Q: What does r2SCAN meta-GGA give for the (010) facet of FrCuAs [C2/m] (8.3 Å slab)?
A: The density of states within about 0.2 eV of the Fermi level is 0.951 states/eV per atom.

Task: estimate the AM05 result for Bi substituting for Ni in B2 NiMn [Pm-3m] (25% Bi) (remark: doubtful: the run may have ended in a false, metastable or unconverged electronic or spin state).
Answer: density of states within about 0.4 eV of the Fermi level 1.132 states/eV per atom, spin polarisation near the Fermi level -34.94 %, net spin moment of the cell 14.35 μB and largest spin moment on one atom 3.219 μB

Q: What does r2SCAN meta-GGA give for HgTl4S2 [P-1]?
A: The hole mass (harmonic mean over directions) is 0.400 m_e.

Q: What does r2SCAN meta-GGA give for the (100) facet of AgCuTl2Cl6 [I4/mmm] (10.3 Å slab)?
A: The calculated band gap is 0.00 eV.